Calculated properties

According to RPBE, the (112) surface of CeZn2Al2 in I4/mmm (remark: on (112), C next to Al, O to Al and Ce) has a barrier to splitting adsorbed CO2 in RPBE of 0.28 eV.